* A15 Nb3Pt [Pm-3n], Pb substituting for Nb, 1 in 24: HSE substitutional energy 1.1 eV
* Sr2CuGa [R3m], Zr substituting for Sr (site 1 of 2), 1 in 14: r²SCAN substitutional energy 1.0 eV
* Ag6SiSO8 [I41/amd], Zr substituting for Ag (5-fold site), 1 in 12: MACE-MPA-0+D3(BJ) (machine-learned potential) substitutional energy -4.2 eV
* HfNb₂Se₆, Ta dopant on a Nb site in a sheet, sublattice concentration 1/6: GGA-PBEsol (remark: doubtful: the cells may differ in a second way, such as a distortion that only some of them made, so their differences needn't come from the stated change) substitutional energy -0.1 eV
* GdVO4 [I41/amd], H substituting for O, 1 in 24: r²SCAN substitutional energy 4.8 eV
* α-TeO₂, Ca dopant on a Te site, sublattice concentration 1/8: HSE (remark: doubtful: it includes the strain energy of another functional's geometry) substitutional energy -3.6 eV
* moncheite (PtTe₂), Ni dopant on a Pt site, sublattice concentration 1/9: HSE substitutional energy 0.8 eV
* A15 V₃Co, Zn dopant on a Co site, sublattice concentration 1/8: GGA-PBEsol substitutional energy 1.0 eV
* Zn2In3 [P63/mmc], Cd substituting for In (10-fold site), 1 in 18: PET-OMat-S (machine-learned potential) substitutional energy 0.0 eV
* V₃MnGa₂C₂ [P3m1, No. 156], Ni dopant on a Mn site, sublattice concentration 1/4: GGA-PBEsol substitutional energy 0.6 eV
* ScNi₂Zn₁₀ [P1̄, No. 2], Ag dopant on a Ni site, sublattice concentration 1/4: MACE-MPA-0 (machine-learned potential) substitutional energy 0.7 eV
* Sb₄Te₃ [R3̄m, No. 166], Y dopant on a Sb site (6-fold site), sublattice concentration 1/16: GGA-PBEsol substitutional energy -2.8 eV
* Ba2CuGa7 [C222], Zn substituting for Ga (site 1 of 5), 1 in 21: HSE substitutional energy 0.3 eV
* FeCo₂NiB₄ [Pm, No. 6], Al dopant on a B site (site 3 of 4), sublattice concentration 1/16: HSE substitutional energy 2.1 eV
* SiS₂ [P2₁/c, No. 14], Pt dopant on a Si site, sublattice concentration 1/12: r2SCAN+D3(BJ) substitutional energy 3.4 eV
* MgPb₂Sn₂S₅ [R3m, No. 160], P dopant on a S site (site 3 of 5), sublattice concentration 1/15: HSE (remark: doubtful: it includes the strain energy of another functional's geometry) substitutional energy 1.8 eV